Computed values

Task: estimate the r²SCAN result for H interstitial near the amorphous HfO₂/amorphous In₃GaZn₂O₈ interface (host a-In₃GaZn₂O₈, depth from interface 2: 0.8 Å, bonded neighbors: 1 O at q = +1, 1 In at q = -1) (remark: one site in one model; shallow levels aren't counted).
Answer: stable charge across the gap of amorphous In3GaZn2O8 1 e

Q: What does optB88-vdW//rev-vdW-DF2 give for the gas-to-solid reaction forming one TiSi₂(s) from TiI₄(g) and 4 SiH₂Cl₂(g), with 2 SiI₂(g) and 8 HCl(g) as by-products (remark: this method missed its lab check, putting depositions too far uphill)?
A: The electronic reaction energy is 9.39 eV, the reaction free energy with each gas at 1 bar (200 °C) is 6.05 eV, the reaction free energy with each gas at 1 bar (300 °C) is 5.40 eV and the reaction free energy with each gas at 1 bar (400 °C) is 4.75 eV.

Task: estimate the r2SCAN+rVV10 result for the etch step *IrF4 + *F → IrF5(g) (the Ir is an adatom, and takes F from the terrace) on Ir(111) at a terrace loading of 1.0 F/nm² (1.02 nm² surface cell) (remark: other bonds change too).
Answer: zero-point correction to the activation barrier -0.02 eV

Q: What does rev-vdW-DF2 give for the reaction CHC(CF2)O* → CHC(CF)O* + F* on Cu(111) (remark: this method missed its lab check)?
A: The activation barrier from the adsorbed reactant is 0.57 eV.

Q: What does r2SCAN on HSE06 geometries give for Mn incorporated on the Zn sublattice in OZn (charge +2, spin 3/2, about Cs symmetry, nucleus: Zn with 4 O at 1.93 to 2.13 Å, 3.32 Å from the atom with the most spin, mean of 2 alike)?
A: The quadrupole coupling eQVzz/h of ⁶⁷Zn is 24.8 MHz and the net spin on the atom (in its Voronoi cell) is 0.005 electrons.

Q: What does DD-PBE0 on HSE06 geometries give for an aluminum–nitrogen divacancy in AlN (Q = -1, S = 1/2, point group ~Cs)?
A: The net spin on all the Al atoms is 0.72 electrons and the net spin on all the N atoms is 0.28 electrons.

Task: estimate the HSE06 result for interstitial hydrogen near the interface between Si₃N₄ and Si(001) (1.0 Å into the Si from interface 1, bonded to 1 N at charge +1, bonded to 1 Si at charge -1) (remark: one site in one model; this method missed its lab check).
Answer: transition level above valence band of Si (+1/-1) 0.84 eV, transition level below conduction band of Si (+1/-1) 0.29 eV, transition level above valence band of amorphous Si3N4 (+1/-1) 2.35 eV and transition level below conduction band of amorphous Si3N4 (+1/-1) 2.09 eV

Task: estimate the r2SCAN+rVV10 with PBEsol's Born charges and ε∞ result for orthorhombic perovskite NdO₃Sc.
Answer: static dielectric constant (at 0 K) 24

Task: estimate the LAK on r2SCAN geometries result for an In atom (bonded to 6 O; 3.17 Å from the defect) at interstitial H (charge -1; as a hydroxyl; nearest metals Zn at 2.6 Å, In at 2.7 Å, In at 2.8 Å, Zn at 2.9 Å and In at 3.1 Å) in amorphous indium zinc oxide with an atomic In:Zn ratio of 2:1 (remark: such values missed their lab check, which had only other elements; a learned potential made the glass; it may ionize in a larger cell; metals trap two of the electrons, and in HSE06 such forms are almost never as stable as charge +1).
Answer: quadrupole coupling C_Q of ¹¹⁵In 200 MHz

Q: What does HSE06 ΔSCF on r2SCAN+rVV10 geometries give for a C atom (in C6H10; bonded to 2 C, and to Si of the surface) of reacted 3-hexyne (inserted into a surface Si-N bond) on a-Si₃N₄ surface at coverages of 4.3 nm⁻² for NH₂ and 4.3 nm⁻² for NH (adsorbed at a surface density of 0.86 × 10¹⁴ per cm²) (remark: its lab check passed, but had no case like this; one small patch, and a learned potential made the glass; the surface is metastable, as it has a lower form; other products may be lower)?
A: The core-level C 1s binding energy (from the vacuum level of the adsorbate-free surface, calibrated to one measured line) is 287.04 eV.

Q: What does harmonic transition-state theory on rev-vdW-DF2 give for the step in which adsorbed N₂H₄ and adsorbed F react to give adsorbed NH₂NH and adsorbed HF on Mo(111) (remark: this method missed its lab check on barriers)?
A: The log10 of the backward rate constant in s⁻¹ (300 °C, per site at unit coverages) is 10.4.

Q: What does r²SCAN give for a Zn atom (bonded to 4 O; 2.95 Å from the defect) at an O vacancy (charge +2; the missing O was bonded to 2 In and 2 Zn; nearest metals In at 2.2 Å, In at 2.4 Å, Zn at 2.7 Å, Zn at 2.9 Å and Zn at 3.1 Å) in a-InGaZnO₄ obtained at a quenching rate of 270 K ps⁻¹ (remark: not checked against measurements; a learned potential made the glass; without the cell's charged background, about 0.2 eV higher per unit of positive charge; with the core hole its sign may differ)?
A: The initial-state Zn 1s binding-energy shift (relative to its element's mean in the defect-free film) is 0.64 eV and the initial-state Zn 1s binding-energy shift (relative to the same atom without the defect) is 0.54 eV.

Q: What does r²SCAN give for interstitial H diffusion in Pd₂Si (P6̄2m, #189) (remark: not checked against measurements)?
A: The migration barrier for diffusion in three dimensions (without zero-point energy) is 0.44 eV and the migration barrier for diffusion in three dimensions (with zero-point energy) is 0.43 eV.

Q: What does r²SCAN give for Na at a substitutional site in cubic diamond (C) (uncharged, 3 unpaired e⁻) (remark: rough, as a distortion around the defect is nearly unstable)?
A: The stretching force constant between Na and C (the 4 nearest C) is 19.0 eV/Å².

Q: What does r2SCAN+rVV10 give for GaEt3 adsorbed on bare bixbyite Y2O3(111) (non-dissociative adsorption, θ = 0.52 nm⁻²)?
A: The net Bader charge on the adsorbate is -0.16 e and the vacuum level shift on adsorption is 0.05 eV.

Q: What does r2SCAN+rVV10 give for silicon (100)-(2×1) with a single hydrogen on each dimer atom, after 0.8 H per nm² are replaced by fluorine (1.18 nm² surface cell)?
A: The mean Bader charge (added F bonded to 1 Si) is -0.88 e and the mean F-Si bond length (added F bonded to 1 Si) is 1.613 Å.

Q: What does harmonic transition-state theory on optB88-vdW//rev-vdW-DF2 give for the reaction AlH(Cp)* → Al(Cp)* + H* on Al-terminated γ-TiAl(110) (remark: the same calculation in rev-vdW-DF2 missed its lab check on barriers)?
A: The log10 of the forward rate constant in s⁻¹ (200 °C) is 8.7, the log10 of the forward rate constant in s⁻¹ (300 °C) is 9.6, the log10 of the forward rate constant in s⁻¹ (400 °C) is 10.2 and the log10 of the backward rate constant in s⁻¹ (300 °C, per site at unit coverages) is 6.1.

Task: estimate the HSE06 result for a Si self-interstitial in 4H-CSi (P6₃mc, #186) (most favourable atomic arrangement for each defect charge) (remark: not checked against measurements).
Answer: transition level above valence band (+2/0) 2.33 eV, pressure coefficient of the transition level's height above the valence band (+2/0) 11 meV/GPa and pressure coefficient of the transition level's depth below the conduction band (+2/0) -9 meV/GPa

Q: What does RPBE ΔSCF on r2SCAN+rVV10 geometries give for an N atom (in C6H18N3Sn; bonded to 2 C and Sn, and to Ru of the surface) of reacted Sn(NMe2)4 (split into C6H18N3Sn (on Ru) and C2H6N (on Ru)) on Ru(0001)-(2×2) with 0.25 ML of O in hcp sites (adsorbed at a surface density of 0.99 × 10¹⁴ per cm²) (remark: its lab check passed, but had no case like this; other products may be lower)?
A: The core-level N 1s binding energy (from the Fermi level, calibrated to one measured line) is 398.08 eV.

Q: What does r²SCAN give for C-doped Si (Fd-3m, 9.2×10²⁰ cm⁻³, 1.85 at.% substitutional C) (periodically doped with neutral impurities, r2SCAN cell parameters from before doping, excluding SOC) (remark: not checked against measurements)?
A: The shift of the valence band edge on doping (aligned at the host's cores) is 0.006 eV, the spectral weight kept by the valence band edge is 96 %, the share of the valence band edge on C is 1.3 %, the shift of the conduction band edge on doping (aligned at the host's cores) is -0.009 eV, the spectral weight kept by the conduction band edge is 91 % and the share of the conduction band edge on C is 3.1 %.

Task: estimate the r2SCAN+rVV10 result for one Kr atom in amorphous phase of Si₄O₅N₂ (energetically preferred site in one glass model, centered 3.15 Å from the nearest atom of the unperturbed network, closest approach Kr–O at 3.20 Å, guest at rest) (remark: a learned potential made the glass).
Answer: Bader charge of Kr 0.02 e, largest displacement of an atom of the glass 0.05 Å and strain energy of the glass 0.01 eV

Q: What does PBE0-D3(BJ)//ωB97X-D3(BJ) give for the ion-pair process e⁻ + ZrF₄(C₂H₄) → [ZrF₄]⁻ + [C₂H₄]⁺ + e⁻ (gas phase) (remark: not checked against measurements)?
A: The thermochemical threshold energy at 0 K is 9.96 eV.

Task: estimate the r2SCAN+rVV10//rev-vdW-DF2 result for H atom transfer from adsorbed Si₂H₆ to the Si-terminated (112) surface of tetragonal WSi₂, leaving SiH₃SiH₂* (remark: not checked against measurements).
Answer: reaction energy (each species adsorbed separately) -1.44 eV

Q: What does r2SCAN+rVV10 give for BH₃ adsorbed at the bare (1̄11) face of monoclinic HfO₂ (non-dissociative adsorption, θ = 0.76 nm⁻²)?
A: The net Bader charge on the adsorbate is 0.09 e and the vacuum level shift on adsorption is 0.19 eV.

Q: What does r2SCAN-D4//ωB97X-D3(BJ) give for the gas-phase ion-pair formation e⁻ + AlCpH2 → AlH2⁺ + Cp⁻ + e⁻ (remark: not checked against measurements)?
A: The thermochemical threshold energy at 0 K is 8.85 eV.

Task: estimate the ωB97X-D3(BJ) result for gaseous CF2BrCF2Br (name: 1,2-dibromotetrafluoroethane).
Answer: zero-point energy 0.673 eV, lowest harmonic wavenumber 62 cm-1 and highest harmonic wavenumber 1292 cm-1

Task: estimate the r2SCAN (VASP) result for substitutional Ta solute on the Al site at a coherent (111) twin boundary in Al (Fm3̄m, #225) (remark: not checked against measurements; the reference site may not be converged).
Answer: segregation energy (on the site nearest the fault plane, negative if bound) -0.059 eV

Task: estimate the ωB97X-D3(BJ) result for the gas-phase protolysis MoH2Cp2 + CH3OH → MoH(CH3O)Cp2 + H2.
Answer: Mo-O distance (new bond in the first product) 2.03 Å, Mo-O Mayer bond order (new bond in the first product) 0.76, Hirshfeld charge on the Mo in the first product 0.49 e, H-H distance (new bond in the second product) 0.76 Å and H-H Mayer bond order (new bond in the second product) 1.00

Q: What does harmonic transition-state theory on r2SCAN+rVV10//rev-vdW-DF2 give for the reaction CH3C(C)CH* → CH3CC* + CH* on Al/Ni-terminated NiAl(110) (remark: the same calculation in rev-vdW-DF2 missed its lab check on barriers)?
A: The log10 of the forward rate constant in s⁻¹ (200 °C) is 1.9, the log10 of the forward rate constant in s⁻¹ (300 °C) is 3.9, the log10 of the forward rate constant in s⁻¹ (400 °C) is 5.3 and the log10 of the backward rate constant in s⁻¹ (300 °C, per site at unit coverages) is 3.5.

Q: What does rev-vdW-DF2 give for TiBr* + H* → Ti* + HBr* on the aluminum-terminated (110) surface of Al₃Ti (remark: this method missed its lab check; the program warned about an electronic state; a lower minimum lies just before the saddle; the saddle is mainly another motion than the bond's breaking)?
A: The activation barrier from the separately adsorbed reactants is 2.44 eV.

Q: What does HSE06 on r2SCAN+rVV10 geometries give for Si-doped rocksalt Al₀.₆₇Sc₀.₃₃N with Si on 18.8% of cation sites and charge-compensating cation vacancies on 6.25% (unstressed, disorder represented by a single Al₂₀Sc₁₆Si₉N₄₈ quasirandom cell) (remark: not checked against measurements)?
A: The highest filled level relative to the wurtzite phase's (aligned at the anions) is 0.02 eV and the lowest empty level relative to the wurtzite phase's (aligned at the anions) is -0.50 eV.

Task: estimate the GGA-PBEsol result for polar orthorhombic (Pca21) HfO2 with Al on 6.25% of the cation sites and compensating vacancies on 1.56% of the O sites (clamped to the polar phase's (111) plane at +1% biaxial strain, in its own lowest orientation, one quasi-random Hf30Al2O63 cell) (remark: not checked against measurements).
Answer: shortest edge of the pseudocubic cell 5.009 Å, middle edge of the pseudocubic cell 5.038 Å and longest edge of the pseudocubic cell 5.247 Å